First-principles data

MACE-MPA-0 (machine-learned potential) gives CaGe6Mn4 (I-42m, no. 121) a G_VRH of 56.01 GPa, an E_Hill of 139.9 GPa, a stiffness matrix element C11 of 177.7 GPa, a stiffness matrix element C12 of 36.43 GPa, a stiffness matrix element C13 of 53.10 GPa and a stiffness matrix element C33 of 200.4 GPa.